Q: What does SevenNet-0 (machine-learned potential) give for Hf3PTe3 (space group P21/m)?
A: The bulk modulus is 60 GPa.

Q: What does HSE give for the (110) Al2CS surface (space group I-42d) (thickness t = 7.1 Å)?
A: The computed band gap is 2.3 eV.

Q: What does TM give for a neutral Ti-on-Ta antisite (next to 12 Co, 2 Ta and 2 Ti) in TiTa2NbCo8 (space group Pmm2) (24-atom cell, from the pure elements) (remark: doubtful: it includes the strain energy of another functional's geometry)?
A: The defect formation energy is -0.1 eV.

Q: What does GGA-PBEsol give for the (11-20) surface of Ti4C2SSe (space group P-6m2) (8.0 Å film)?
A: The computed band gap is 0.0 eV.

Task: estimate the SevenNet-0 (machine-learned potential) result for a neutral Co vacancy (site 1 of 3) in V3Co5 (space group Cmmm) (32-atom cell, V-rich).
Answer: defect formation energy 1.3 eV

Q: What does MACE-MPA-0 (machine-learned potential) give for LiAgMn2Zr2S8 (space group Imm2) (remark: not the ground state)?
A: The transverse speed of sound in a polycrystal is 2.056 km/s and the elastic Debye temperature is 250.5 K.

Q: What does r²SCAN give for a neutral palladium vacancy (V(Pd)) (site 4 of 4) in Cu2MgPd9 (space group P4/mmm) (48-atom cell, chemical potentials of the pure elements)?
A: The defect formation energy is 1.3 eV.

Task: estimate the r²SCAN result for a neutral interstitial copper atom (Cu(i)) in monoclinic barium carbonate (supercell size: 40 atoms).
Answer: net spin moment of the cell 1 μB and largest spin moment on one atom 0.314 μB

Q: What does GGA-PBEsol give for a neutral tellurium antisite on the sulfur site (Te(S)) in CdSTe2Zn2 (space group P3m1) (24-atom cell, chemical potentials of the pure elements)?
A: The defect formation energy is 0.8 eV.

Q: What does HSE give for indium incorporated on the bismuth sublattice (In(Bi)) in Ba4Bi3O12Sc (space group Im-3m) (1 out of 6)?
A: The substitution energy is -2.4 eV.

Q: What does r²SCAN give for a neutral hafnium vacancy (V(Hf)) in HZO (HfZrO4) (space group I41md) (supercell size: 24 atoms) (remark: doubtful: the cell isn't fully relaxed)?
A: The net spin moment of the cell is 4 μB and the largest spin moment on one atom is 0.795 μB.

Task: estimate the SG4 result for Sr substituting for Lu in Lu3TlC (space group Pm-3m) (1 in 24) (remark: doubtful: it includes the strain energy of another functional's geometry).
Answer: substitution energy 2.0 eV